Computed values

DFT-LDA run on Ti3V3Pb2O (P1) (remark: doubtful: it includes the strain energy of another functional's geometry) finished: E_form = -0.62 eV atom⁻¹
MACE-MPA-0 (machine-learned potential) run on Y2Hf2Ir3 (R-3m) finished: E_form = -0.84 eV atom⁻¹
HSE06 hybrid DFT run on Sc3Au3Zn2Sn (Amm2) finished: E_form = -0.71 eV atom⁻¹
DFT (PBEsol) run on ZrCoZn4 (Pmma) finished: E_form = -0.21 eV atom⁻¹
DFT (PBEsol) run on CaCu4Zn2 (I4/mmm) finished: E_form = -0.13 eV atom⁻¹
DFT-LDA run on ordered Ta0.5Nb1.5NiSi2 (Cm) (remark: doubtful: it includes the strain energy of another functional's geometry) finished: E_form = -0.76 eV atom⁻¹
vdW-DF2 run on TlAuI6 (C2/m) (remark: doubtful: it includes the strain energy of another functional's geometry) finished: E_form = -0.49 eV atom⁻¹
r²SCAN+rVV10 run on CoCu3In6 (P3m1) (remark: doubtful: it includes the strain energy of another functional's geometry) finished: E_form = -0.01 eV atom⁻¹
SevenNet-0 (machine-learned potential) run on RhIn6 (P4/mmm) (remark: doubtful: it relaxed to a cell whose proportions differ from the given one's by over 8%) finished: E_form = -0.15 eV atom⁻¹
PET-OMAD-S (machine-learned potential) run on Ca2Ag3In2 (C2/m) finished: E_form = -0.32 eV atom⁻¹
DFT (PBEsol) run on KZnSb (P63/mmc) finished: E_form = -0.36 eV atom⁻¹
DFT (PBEsol) run on TaMoNiAl (F-43m) finished: E_form = -0.15 eV atom⁻¹
DFT (PBEsol) run on Ca3CdZn2N2As2 (Pm) finished: E_form = -0.67 eV atom⁻¹
r2SCAN meta-GGA run on Y4PdZn2Al (R-3m) finished: E_form = -0.55 eV atom⁻¹
vdW-DF2 run on MnWIr6 (P-6m2) (remark: not the ground state) finished: E_form = -0.23 eV atom⁻¹
r²SCAN+SOC run on Rb2LiAlF6 (P-3m1) (remark: doubtful: it includes the strain energy of another functional's geometry) finished: E_form = -3.44 eV atom⁻¹